Crystal; Space group; System; Method; Remark; Result
Y3Mg2VS8; R-3m, #166; at T = 300 K; r2SCAN; -; "median free path ℓ of the phonons that carry heat 100 nm; median phonon group velocity (heat-carrying modes) 2.8 km s⁻¹; median phonon scattering time for heat-carrying modes 28 ps"
Rb6CaI8; R-3, #148; -; r2SCAN+rVV10; -; computed band gap 4.23 eV
CsGa3S5; P21/c; at 600 K; r2SCAN+rVV10; -; "third- to second-order force ratio F3/F2 in percent at classical thermal displacements 26; percentage contribution of four-phonon processes to the scattering of heat-carrying phonons 17; Wigner coherence term as a percentage of total κL 34"
La4Co3MnO12; P-1, #2; -; r2SCAN+U; without LO-TO splitting; highest optical phonon frequency at Γ 627 1/cm
NaSrP3O9; P-1, #2; -; r2SCAN; -; ε(0) 5.8
NdZn5; P6/mmm; -; r2SCAN; -; "percent change in lattice parameter a per 1% change in volume 0.36; Δc/c (%) per 1% ΔV/V 0.28"
La2OS2; Pnma; -; r2SCAN; -; "La rms displacement from equilibrium along a, ⟨u_a²⟩^(1/2), at 298 K 0.094 Å; b-axis RMS displacement of La at 298 K 0.081 Å; root mean square atomic displacement (La, ∥ c, 298 K) 0.084 Å; O rms displacement from equilibrium along a, ⟨u_a²⟩^(1/2), at 298 K 0.090 Å; b-axis RMS displacement of O at 298 K 0.086 Å; root mean square atomic displacement (O, ∥ c, 298 K) 0.091 Å"
AlNbO4; C2/m; holes; HSE06 + SOC; The holes are so heavy that they may hop rather than move in bands, which the calculation assumes; "S at carrier concentration 1e+18 cm⁻³ and T = 600 K 767 uV/K; S at carrier concentration 1e+19 cm⁻³ and T = 600 K 569 uV/K; S at carrier concentration 1e+20 cm⁻³ and T = 600 K 370 uV/K; S at carrier concentration 1e+21 cm⁻³ and T = 600 K 170 uV/K"
SrLa2Fe2O7; I4mm, #107; -; r2SCAN+U and HSE06; -; "electronic contribution to the dielectric constant 4.88; lattice contribution to the static dielectric constant 67.5; refr. index 2.21; optical anisotropy Δn 0.009; reflectivity below the band gap 0.142; electronic polarisability 20.9 Å³ per formula unit"
MgHfO3; R-3, #148; at T = 300 K; r2SCAN; -; "lattice contribution to the thermal conductivity 9.0 W m⁻¹ K⁻¹; lattice contribution to thermal conductivity in the isotopically pure limit 9.1 W m⁻¹ K⁻¹; lattice thermal conductivity κL for 100 nm grains 4.8 W m⁻¹ K⁻¹; phonon thermal diffusivity Dph 3.3 mm²/s; CV 2.76 MJ/(m³ K); mode-heat-capacity-weighted average anharmonic linewidth as a percentage of frequency 1.7"
HfTiS4; C2/m, #12; -; HSE06 + SOC; -; "carrier concentration n = p in the undoped material at 600 K 4e+15 per cm³; carrier concentration n = p in the undoped material at 900 K 2.9e+17 per cm³"
orthorhombic BeSiN2; Pna21; -; r2SCAN; -; "single-axis rms displacement u_rms (Be, 298 K) 0.065 Å; single-axis rms displacement u_rms (Si, 298 K) 0.047 Å; single-axis rms displacement u_rms (N, 298 K) 0.053 Å"